Simulation summary

| formula | symmetry | functional | mean electron mass [electron masses] |
|---|---|---|---|
| PbVO2(SeO3)F | Pbca | r²SCAN | 49.00 |
| C16H22CdN4O8 | P-1 | r2SCAN+rVV10 | 1.50 |
| C10H18Cl4CoN2O2 | P-1 | r2SCAN+rVV10 | 50.00 |
| CdNpVO6 | C2/c | r²SCAN | 1.80 |
| livingstonite (HgSb4S8) | - | r2SCAN+rVV10 | 0.43 |
| Cu3ZnW4O16 | P1 | r²SCAN | 19.00 |
| Mg3In2S6 | P3m1 | r2SCAN+rVV10 | 0.31 |
| Cs3NaRe6(CN)6Se8 | Pmn21 | r²SCAN | 4.50 |
| CdSb2S3Br2 | C2/m | r2SCAN+rVV10 | 0.41 |
| Ra2PrNbO6 | C2/m | r²SCAN | 0.67 |
| vacancy-ordered double perovskite Cs2HfBr6 | - | r2SCAN+rVV10 | 1.80 |
| MgSi16O32 | P2/m | r²SCAN | 1.40 |
| Zn3WN4 | I-42m | r²SCAN | 0.74 |
| NaCuTiSe3 | P21/m | r²SCAN | 0.92 |
| TlTiSbO4 | P21/m | r2SCAN+rVV10 | 1.50 |
| K2BeMnCl6 | R32 | r2SCAN+U+rVV10 | 1.90 |
| Sr3Pr2UP6 | C2/m | r2SCAN+rVV10 | 7.40 |
| TlAsF6 | R-3 | r²SCAN | 0.94 |
| MgZnS2 | P3m1 | r²SCAN | 0.23 |
| C4H6Cl4N2Te | P-1 | r2SCAN+rVV10 | 2.20 |
| CsAgHgSe2 | Cmme | r2SCAN+rVV10 | 0.27 |
| C16H12BrNO3 | P-1 | r2SCAN+rVV10 | 11.00 |
| Cs3ZnI5 | Pnma | r2SCAN+rVV10 | 0.53 |
| IrBiAs | P21/c | r²SCAN | 0.33 |
| Cs2HgCl4 | Pnma | r2SCAN+rVV10 | 0.70 |
| BaYBS4 | P21/m | r²SCAN | 0.82 |
| CoWTeO6 | P21212 | r2SCAN+U+rVV10 | 1.60 |
| CsCuPdF5 | Imma | r²SCAN | 12.00 |
| NaV4O10 | P-1 | r2SCAN+U | 17.00 |
| ZnCrAsO6 | P42nm | r2SCAN+U | 2.90 |
| C9H7BrN2O4 | P21 | r2SCAN+rVV10 | 26.00 |
| ZnMnAl4Se8 | P-4 | r2SCAN+rVV10 | 0.80 |